DFT results

Ni, (0001) film, about 12 Å thick, with Co for the outermost Ni by DFT-PBEsol → average distance from each atom to its closest neighbor 2.422 Å, thickness excluding van der Waals radii 9.969 Å, substituent–host NN distance in the slab 2.411 Å